Simulation summary

Task: estimate the DFT-PBE result for CrB-type CuZr.
Answer: energy of formation -0.13 eV per atom

Task: estimate the DFT-r2SCAN result for CuTa (Pm-3m, no. 221) (remark: doubtful: it includes the strain energy of another functional's geometry).
Answer: energy of formation 0.20 eV per atom

Q: What does PET-OMAD-S (machine-learned potential) give for TiTaRuCu (F-43m, no. 216)?
A: The energy of formation is -0.17 eV per atom.

Q: What does DFT-PBEsol give for Ga4Te2SeS (Cm, no. 8)?
A: The energy of formation is -0.31 eV per atom.

Task: estimate the revTPSS result for GeSb2Se2Te2 (Imm2, no. 44) (remark: doubtful: it includes the strain energy of another functional's geometry).
Answer: energy of formation -0.11 eV per atom

Q: What does DFT-PBE give for CuCo3 (P4/mmm, no. 123)?
A: The energy of formation is 0.09 eV per atom.

Q: What does DFT (LDA) give for Ba2Bi2Se5 (P-3m1, no. 164)?
A: The energy of formation is -1.06 eV per atom.

Q: What does DFT (LDA) give for W3ZrSe8 (P-6m2, no. 187) (remark: doubtful: it includes the strain energy of another functional's geometry)?
A: The energy of formation is -0.70 eV per atom.

Task: estimate the PET-OMAD-S (machine-learned potential) result for As3AlB2N6 (Amm2) (remark: doubtful: it includes the strain energy of another functional's geometry).
Answer: energy of formation 0.11 eV per atom

Q: What does DFT-PBE give for W3NbS8 (P-6m2, no. 187) (remark: doubtful: it includes the strain energy of another functional's geometry)?
A: The energy of formation is -0.90 eV per atom.

Task: estimate the PBE+D3(BJ) result for SbGaSe2Te (R3m, no. 160).
Answer: energy of formation -0.26 eV per atom

Q: What does DFT-PBEsol give for CdCaF4 (Cmmm)?
A: The energy of formation is -3.00 eV per atom.

Task: estimate the PET-OMat-S (machine-learned potential) result for NaCaAlAs2 (Pmmm) (remark: doubtful: it relaxed to a cell whose proportions differ from the given one's by over 8%).
Answer: energy of formation -0.14 eV per atom

Q: What does SevenNet-0 (machine-learned potential) give for K3TaNb2O9 (P4mm, no. 99)?
A: The energy of formation is -2.55 eV per atom.

Task: estimate the PET-OMAD-S+D3(BJ) (machine-learned potential) result for KAgZrS3 (Cmcm, no. 63).
Answer: energy of formation -1.30 eV per atom

Task: estimate the DFT-PBEsol result for Li6CaCl8 (Fm-3m, no. 225).
Answer: energy of formation -1.97 eV per atom

Q: What does PET-MAD-S 1.6 (machine-learned potential) give for Pb2GeSe3 (P3m1, no. 156) (P3m1 ordering, 33% unlike pairs)?
A: The energy of formation is -0.48 eV per atom.

Task: estimate the DFT-r2SCAN result for TiTaRu2Si4 (P2/m) (remark: doubtful: it includes the strain energy of another functional's geometry).
Answer: energy of formation -0.50 eV per atom

Q: What does DFT-r2SCAN give for InGaSe2 (P4/mmm)?
A: The energy of formation is -0.46 eV per atom.

Task: estimate the revTPSS result for LiPd (P-6m2, no. 187).
Answer: energy of formation -0.33 eV per atom

Q: What does SevenNet-l3i5 (machine-learned potential) give for Ru4GeSi3 (R3)?
A: The energy of formation is -0.55 eV per atom.

Task: estimate the revTPSS result for NiAgCu2 (R-3m, no. 166) (remark: doubtful: it includes the strain energy of another functional's geometry).
Answer: energy of formation 0.14 eV per atom

Task: estimate the SevenNet-l3i5 (machine-learned potential) result for hexagonal dinickel phosphide.
Answer: energy of formation -0.51 eV per atom
Experiment gives Ni2P (P-62m) a formation enthalpy of -44 kcal/mol, or -0.636 eV/atom (298 K).

Q: What does SevenNet-l3i5 (machine-learned potential) give for LaNiAl2 (Cmmm, no. 65)?
A: The energy of formation is -0.59 eV per atom.

Q: What does DFT-PBEsol give for ZrTiN2 (P4/mmm)?
A: The energy of formation is -1.88 eV per atom.

Task: estimate the LAK result for Rb4TiPtBr12 (P-3m1) (remark: doubtful: it includes the strain energy of another functional's geometry).
Answer: energy of formation -1.58 eV per atom

Task: estimate the DFT-PBEsol result for TiNiSi4 (Amm2, no. 38).
Answer: energy of formation -0.31 eV per atom

Task: estimate the DFT-PBE result for YSc2InN4 (P2/m, no. 10) (remark: doubtful: it includes the strain energy of another functional's geometry).
Answer: energy of formation -1.25 eV per atom

Task: estimate the DFT-r2SCAN result for cubic rhenium trioxide (Pm-3m, no. 221).
Answer: energy of formation -1.66 eV per atom
Experimentally, it has a formation enthalpy of -589.1 kJ/mol (298 K).

Q: What does DFT (LDA) give for In2NAs (Pmm2)?
A: The energy of formation is -0.10 eV per atom.

Task: estimate the PBE+U result for V2AgF8 (P2_1/c, no. 14).
Answer: energy of formation -2.73 eV per atom

Task: estimate the DFT-r2SCAN result for LiBaTiH6 (F-43m, no. 216) (remark: doubtful: it includes the strain energy of another functional's geometry).
Answer: energy of formation -0.28 eV per atom